First-principles data

Task: estimate the PBEsol result for Mg₃La₄Sc [P4/mmm, #123].
Answer: formation energy per atom 0.0 eV per atom

Task: estimate the N12 result for CuGa₂Te₄ [I4̄2m, #121].
Answer: electronic density of states near the Fermi level (within about 0.4 eV) 0.438 states/eV per atom

Task: estimate the HSE06 result for ordered PbSe₀.₆Te₀.₄ [Immm, #71].
Answer: mean atomic volume 31 A^3/atom

Task: estimate the LDA result for a Bi-on-Zr substitution in scheelite ZrGeO₄ (12.5% Bi substitution).
Answer: calculated largest spacing between adjacent energy levels near the Fermi level 2.839 eV and calculated HOMO-LUMO energy gap ΔEHL 0.000 eV

Task: estimate the LDA result for a B-on-Si substitution in Cs₂SiF₆ [Fm3̄m, #225] (1/4 substitution).
Answer: calculated largest spacing between adjacent energy levels near the Fermi level 6.935 eV and calculated HOMO-LUMO energy gap ΔEHL 0.000 eV

Q: What does r2SCAN give for Ti4Au4AlIn3 [Imm2]?
A: The formation energy per atom is -0.4 eV per atom.

Q: What does PBEsol give for RuZn4 [I4/m]?
A: The bulk modulus B0 is 139 GPa.

Q: What does HSE06 give for ordered InAs₀.₆Sb₀.₄ [C2/m, #12] (remark: doubtful: it includes the strain energy of another functional's geometry)?
A: The formation energy per atom is 0.0 eV per atom.

Q: What does r2SCAN give for the Ti₈ZnSb₂(100) surface [C2/m, #12] (13.5 Å thick layer)?
A: The mean distance to the closest neighbouring atom is 2.761 Å, the slab thickness d between the centres of the outermost atoms is 12.96 Å and the closest atom–atom distance is 2.717 Å.

Task: estimate the LDA result for CaRuGa₂ [R3̄m, #166].
Answer: electronic density of states near the Fermi level (within about 0.4 eV) 0.491 states/eV per atom

Task: estimate the optB88-vdW result for a Sn-on-Al substitution (site 1 of 3) in RuCu₄Al₁₀ [I4/mmm, #139] (1/20 substitution) (remark: doubtful: it includes the strain energy of another functional's geometry).
Answer: ΔE_sub 0.7 eV

Task: estimate the r2SCAN result for the FeB₄(001) surface [Pnnm, #58] (7.5 Å thick layer).
Answer: electronic density of states near the Fermi level (within about 0.2 eV) 0.204 states/eV per atom, degree of spin polarisation around EF -1.25 % and maximum site-projected spin moment 1.186 Bohr magnetons

Task: estimate the r2SCAN result for the SrTiNiAs₂(100) surface [I4̄m2, #119] (7.9 Å thick layer).
Answer: mean distance to the closest neighbouring atom 2.546 Å, slab thickness d between the centres of the outermost atoms 8.701 Å and closest atom–atom distance 2.311 Å

Task: estimate the r2SCAN result for a neutral P vacancy (7-fold site) in Mg3Cu2Zn2P4 [P-3m1] (33-atom cell).
Answer: average outward displacement of the defect's nearest neighbors -0.107 Å and largest host-atom relaxation distance 0.416 Å

Q: What does PBEsol give for Ag2Cu4As2Se3S5 [Cm]?
A: The mean atomic volume is 20 A^3/atom.

Q: What does r2SCAN give for Mo substituting for Nb in CrTi2NbN4 [P2/m] (1 in 4)?
A: The a is 5.162 Å, the cell length b is 3.017 Å, the lattice constant c is 5.268 Å, the doped-site bond distance d_avg, averaged over the 6 nearest neighbours is 2.188 Å and the per-atom volume change ΔV/V0 is -0.422 %.